First-principles data

With r²SCAN, we obtain for Y3Mg3PdCuGa in P-6 a volume of 21.9 Å³/atom.
Calculations on monoclinic Tl4CeS4 (thallium cerium sulfide) in C2/m, No. 12 with r2SCAN+rVV10 yield a volume of 27.8 Å³/atom.
Calculations on hexagonal Sc3Ni2Ag3 intermetallic in P-62m, No. 189 with r²SCAN yield a volume of 17.3 Å³/atom.
Calculations on orthorhombic LaNiSn3 intermetallic in Cmmm, No. 65 with r²SCAN yield a volume of 24.4 Å³/atom.
With r2SCAN+rVV10, we obtain for CaLaAgSe3 in P21/m a volume of 26.6 Å³/atom.
With r2SCAN+rVV10, we obtain for Ba2Mg2Bi3 in C2/m a volume of 35.8 Å³/atom.
Calculations on tetragonal MgInAlO4 (magnesium indium aluminum oxide) in P4122, No. 91 with r²SCAN yield a volume of 10.8 Å³/atom.
With r²SCAN, we obtain for tetragonal Nb6FePd intermetallic in I4/mmm, No. 139 a volume of 16.9 Å³/atom.